DFT results

When the reaction Zr(CH3O)(MeCp)2* → Zr(CH3O)(MeCp)* + (MeCp)* on Si-terminated ZrSi2(021) (axes c < a < b) is calculated with rev-vdW-DF2 (remark: a much lower path may exist), the length of the breaking Zr-C bond in the transition state is 2.61 angstrom, the ν_imag of the transition state (magnitude, slab frozen) is 37 cm⁻¹, the Q_ads^TS (Bader, net) is -0.08 e and the ZPE correction to the forward barrier is -0.10 eV.